Simulation summary

Formula, Space group, Case, Theory, Remark, Average electron effective mass [m_e], lab value
GaB3N2P2, "Pmm2, no. 25", -, rVV10, -, 0.50, -
Zn8S5Se3, P3m1, +1% biaxial strain in the (0001) plane, r2SCAN, -, 0.17, -
4H-SiC, P63mc, -, LDA, -, 0.36, "electron mass 0.36 m_e (4H, conductivity)"
alpha-lithium nitride, -, -, LDA, -, 0.37, -
ordered Hg0.5Zn0.5S, "P3m1, no. 156", -, r2SCAN, doubtful: the gap is so narrow that the bands may be inverted, 0.09, -
InScO3, "P63/mmc, no. 194", -, r2SCAN, -, 0.32, -
CSiO4, "F-43m, no. 216", -, PBEsol, -, 0.63, -
CuCrO2, C2/m, -, PBE, -, 0.87, -